## BeTlB3O6 in Pna21
r2SCAN results
⟨V_Bader⟩(Tl): 31.0 Å3
⟨V_Bader⟩(Be): 1.4 Å3
⟨V_Bader⟩(B): 1.6 Å3
⟨V_Bader⟩(O): 16.0 Å3

## Ir2CoMo in Ama2
r2SCAN results
⟨V_Bader⟩(Mo): 12.1 Å3
⟨V_Bader⟩(Co): 10.6 Å3
⟨V_Bader⟩(Ir): 16.0 Å3